Computed values

crystal & case & functional & remark & electron affinity [eV] \\
\hline
ordered Sn$_{0.5}$Ge$_{0.5}$Se & isolated sheet, in-plane strain: +4.8%, biaxial & PW91 & doubtful & 3.89 \\
BiSb$_{3}$Se$_{3}$Te$_{3}$ & isolated sheet, in-plane strain: -1.2%, biaxial & HSE06@PBE & doubtful & 3.85 \\
Mo2SeTe3 & sheet, -0.5% uniaxial strain along a shortest lattice vector & GGA-PBE & doubtful & 3.94 \\
ordered WS$_{1.5}$Se$_{0.5}$ & isolated sheet & DFT-LDA & doubtful & 3.93 \\
BiSbTe$_{3}$ & isolated sheet, in-plane uniaxial ε = +0.75%, ⊥ shortest lattice translation & DFT-LDA & - & 3.92 \\
Mo2SSe3 & sheet & GGA-PBE & doubtful & 3.82 \\
ScInSe2Te & sheet & HSEsol & doubtful & 4.57 \\
AlN & isolated sheet & GGA-PBEsol & - & 2.46 \\
Te$_{2}$W & isolated sheet & GGA-PBEsol & - & 3.51 \\
Bi2Te2Se & sheet, +1.6% biaxial strain in its plane & SCAN & - & 4.77 \\
PSi & isolated sheet & GGA-PBEsol & - & 4.00 \\
BSb & isolated sheet, in-plane strain: +2.4%, biaxial & GGA-PBE & - & 4.23 \\
GeS$_{2}$Sb$_{2}$Te$_{2}$ & isolated sheet, in-plane strain: -0.8%, biaxial & r²SCAN & doubtful & 5.38 \\
Pb$_{2}$S$_{5}$Sc$_{2}$ & isolated sheet & HSE & - & 5.41 \\
GeInSbTe$_{4}$ & isolated sheet & HSE & doubtful & 4.84 \\
GeBiSbTe4 & sheet, +0.5% biaxial strain in its plane & HSE06@PBE & doubtful & 4.84 \\
S$_{2}$W & isolated sheet & GGA-PBEsol & - & 3.81 \\
BiS$_{3}$Sb & isolated sheet & HSE & doubtful & 5.13 \\
WSSe & sheet, +1.6% biaxial strain in its plane & r²SCAN & doubtful & 4.49 \\
MoS2 & sheet & SCAN & - & 4.41 \\
Br$_{4}$LiSb & isolated sheet & HSE & - & 4.33 \\
Bi2Te3 & sheet & r²SCAN & - & 4.39 \\
ScInSe3 & sheet & RPBE & doubtful & 4.07 \\
MoSe$_{3}$TeW & isolated sheet, -0.75% uniaxial strain along the shortest lattice vector & rev-vdW-DF2 & doubtful & 4.13 \\